Computed values

Within HSE, Sb at the Sn position (SbSn) in PdAuSn₄ [P4/mmm, no. 123] (substitution level 1/16) is found to have a density of states within about 0.4 eV of the Fermi level of 0.380 states/eV per atom.

Within LDA, a (010) slab of GaAlAsSb [Cm, no. 8] (t_film = 13.3 Å) is found to have a density of states within about 0.2 eV of the Fermi level of 0.357 states/eV per atom.

Within r²SCAN, the (100) surface of Mn5ZnGa2 [I4/mmm] (7.5 Å film) (remark: doubtful) is found to have a work function of 4.0 eV.

Within GGA-PBEsol, the (11-20) surface of YCuP [P-6m2] (7.8 Å film) is found to have a work function of 3.9 eV.

Within HSEsol+SOC, a (112̄0) slab of SrAuBi [P6₃mc, no. 186] (t_film = 7.2 Å) (remark: doubtful: the k-points may have missed a band edge, or a crossing of bands) is found to have a computed smallest direct gap of 0.381 eV.

Within PET-OMat-S (machine-learned potential), a neutral P vacancy (site 1 of 4) in InAl3P4 [R3m] (32-atom cell, from the pure elements) is found to have a defect formation energy of 1.9 eV.

Within GAM, a neutral Ca-on-Au antisite (CaAu) in Ca₂PtAu [Amm2, no. 38] (simulation box of 24 atoms) is found to have a density of states within about 0.4 eV of the Fermi level of 0.465 states/eV per atom.

The (10-11) surface of Yb5Si3 [P63/mcm] (7.1 Å film) was studied in HISS (remark: doubtful: the cells may differ in a second way, such as a distortion that only some of them made, so their differences needn't come from the stated change), where its work function equals 3.3 eV.